Simulation summary

CuPt5W4(101) surface in P4/mmm, No. 123, film thickness 10.8 Å | optPBE-vdW (remark: doubtful: it includes the strain energy of another functional's geometry) | surface energy γ 2.5 J m⁻²
IrNb2HfO8(100) surface in Cmmm, No. 65, film thickness 10.2 Å | GGA-PBEsol | surface energy γ 1.6 J m⁻²
Rb2PdO2 in Cmc21, (010) surface, 5.6 Å film | HSE | surface energy γ 0.4 J m⁻²
Cu2CdGeS3Te in Cm, (010) surface, 11.9 Å film | GGA-PBEsol | surface energy γ 0.5 J m⁻²
AlRu2Ta3(110) surface in P4/mmm, No. 123, film thickness 4.2 Å | HSE (remark: doubtful: it includes the strain energy of another functional's geometry) | surface energy γ 2.4 J m⁻²
low-temperature triclinic iridium ditelluride(001) surface, film thickness 8.5 Å | HISS (remark: doubtful: it includes the strain energy of another functional's geometry) | surface energy γ 0.8 J m⁻²
Cu2CdSiS2Se2 in Fmm2, (110) surface, 5.5 Å film | MACE-MPA-0 (machine-learned potential) | surface energy γ 0.3 J m⁻²
TeSe(100) surface in P2_12_12_1, No. 19, film thickness 9.5 Å | DFT-LDA (remark: doubtful: it includes the strain energy of another functional's geometry) | surface energy γ 0.3 J m⁻²
CoHfGe(001) surface in Pnma, No. 62, film thickness 10.7 Å | r²SCAN | surface energy γ 2.6 J m⁻²
AlIn2BSb4(010) surface in Cm, No. 8, film thickness 8.6 Å | GGA-PBEsol | surface energy γ 0.4 J m⁻²
Al3RhS6(11-20) surface in R-3, No. 148, film thickness 9.0 Å | HSE | surface energy γ 0.7 J m⁻²
InAg3Mg2(10-10) surface in P-3m1, No. 164, film thickness 12.2 Å | HSE (remark: doubtful: it includes the strain energy of another functional's geometry) | surface energy γ 0.9 J m⁻²
GaZr4PN2(11-20) surface in P-6m2, No. 187, film thickness 8.3 Å | BEEF-vdW (remark: doubtful: it includes the strain energy of another functional's geometry) | surface energy γ 1.9 J m⁻²
NiCrSrP2(100) surface in I-4m2, No. 119, film thickness 3.8 Å | r²SCAN (remark: doubtful) | surface energy γ 1.0 J m⁻²
SnZr8(110) surface in I4/mmm, No. 139, film thickness 6.8 Å | GGA-PBEsol | surface energy γ 1.8 J m⁻²
FeNi6 in R-3, (10-11) surface, 4.1 Å film | HSE (remark: doubtful: it includes the strain energy of another functional's geometry) | surface energy γ 2.0 J m⁻²
Ag3TeS3 in P21/m, (001) surface, 8.1 Å film | PET-OMat-S (machine-learned potential) | surface energy γ 0.2 J m⁻²
CoNiCu2 in P-6m2, (11-20) surface, 4.9 Å film | MACE-MPA-0 (machine-learned potential) | surface energy γ 1.9 J m⁻²
YbAuIn2 in Cmcm, (001) surface, 11.3 Å film | MS-PBEl (remark: doubtful: it includes the strain energy of another functional's geometry) | surface energy γ 1.0 J m⁻²
CdBaOPo(11-20) surface in P6_3mc, No. 186, film thickness 11.1 Å | PET-MAD-S 1.6 (machine-learned potential) | surface energy γ 0.4 J m⁻²
ZnZr3O(110) surface in Cmcm, No. 63, film thickness 9.7 Å | HSE (remark: doubtful: it includes the strain energy of another functional's geometry) | surface energy γ 1.9 J m⁻²
Zn2Au2Pd(10-11) surface in R-3m, No. 166, film thickness 10.8 Å | MS0 (remark: doubtful: it includes the strain energy of another functional's geometry) | surface energy γ 1.3 J m⁻²
cesium hexafluoroiodate(V) in R-3, No. 148, (11-20) surface, film thickness 4.1 Å | HISS (remark: doubtful: it includes the strain energy of another functional's geometry) | surface energy γ 0.1 J m⁻²
BiAl2SbO8(010) surface in Cmmm, No. 65, film thickness 9.8 Å | GGA-PBEsol | surface energy γ 0.8 J m⁻²
Ni2Ba3O6(101) surface in I4/mmm, No. 139, film thickness 3.8 Å | MACE-MPA-0 (machine-learned potential) | surface energy γ 0.6 J m⁻²
Zn3Pt(100) surface in I4/mmm, No. 139, film thickness 3.7 Å | GGA-PBEsol | surface energy γ 1.3 J m⁻²
ZrMg(100) surface in P4/nmm, No. 129, film thickness 9.2 Å | vdW-DF3-opt1 (remark: doubtful: it includes the strain energy of another functional's geometry) | surface energy γ 1.5 J m⁻²
Ni3PtSi4(010) surface in P2_1/m, No. 11, film thickness 6.8 Å | GGA-PBEsol | surface energy γ 1.8 J m⁻²
IrY2Si2(100) surface in P4/mbm, No. 127, film thickness 12.9 Å | optB88-vdW (remark: doubtful: it includes the strain energy of another functional's geometry) | surface energy γ 1.6 J m⁻²
Pt3Cu2 in P4/m, (110) surface, 17.2 Å film | rev-vdW-DF2 (remark: doubtful: it includes the strain energy of another functional's geometry) | surface energy γ 2.2 J m⁻²
Sc8Y(110) surface in I4/mmm, No. 139, film thickness 6.9 Å | WC (remark: doubtful: it includes the strain energy of another functional's geometry) | surface energy γ 1.3 J m⁻²
In2Pd5Ge(100) surface in Pbam, No. 55, film thickness 11.2 Å | rev-vdW-DF2 (remark: doubtful: it includes the strain energy of another functional's geometry) | surface energy γ 1.1 J m⁻²